Computed values

Calculations on Mg_Li in ferroelectric LiNbO3 with DD-RSH-CAM (remark: this method missed its lab check) yield an Ec − ε(1+/0) of 0.85 eV.
Calculations on nitrogen substituting for oxygen in amorphous gallium zinc oxide with Ga:Zn = 1:1 (mean over sites) with HSE06 (relaxed in HSE06) (remark: a learned potential made the glass; not checked against measurements, and a related check on crystals missed; the RPA puts such levels lower in energy) yield an Ec − ε(1+/1-) of 1.42 eV.
Calculations on Cl_i in Te-I with DD-RSH-CAM (remark: an unsure finite-size correction; a charge may not be stable; a lower state may be missing; spin-orbit coupling matters here, and is left out; this method missed its lab check) yield an Ec − ε(1+/1-) of 0.03 eV.
With HISS, we obtain for the N_O defect in a-In-Ga-Zn-O with a cation ratio of In:Ga:Zn = 2:3:1 (at an O site originally bonded to Ga at 1.81 Å, Ga at 1.87 Å, In at 2.25 Å) (remark: a learned potential made the glass; not checked against measurements, and a related check on crystals missed; a single hole may be bound too weakly; one site in one model) an Ec − ε(1+/0) of 1.36 eV and an ε(1+/0) − Ev of 2.21 eV.
Calculations on an O vacancy in amorphous In-Ga-Zn oxide (In:Ga:Zn = 3:2:1) (174-atom sample no. 6) with r2SCAN (remark: a learned potential made the glass; not checked against measurements; the RPA puts such levels lower in energy) yield a CTL (+2/0) depth from the CBM, most stable site at each charge of -0.59 eV.
With HSE06, we obtain for V_O in amorphous Ga-Zn-O (Ga:Zn = 5:1 at. ratio) (174-atom sample no. 4) (remark: a learned potential made the glass; not checked against measurements; the RPA puts such levels lower in energy) a CTL (+2/0) depth from the CBM, most stable site at each charge of 0.58 eV.
With r²SCAN+rVV10 + spin-orbit coupling, we obtain for an adatom of P on free-standing monolayer phosphorene (remark: such values missed their lab check) an Ec − ε(0/1-) of 0.03 eV.
With r2SCAN, we obtain for an O vacancy in amorphous In-Ga oxide (In:Ga = 1:5) (mean over sites) (remark: a learned potential made the glass; not checked against measurements; the RPA puts such levels lower in energy) an Ec − ε(2+/0) of -0.11 eV.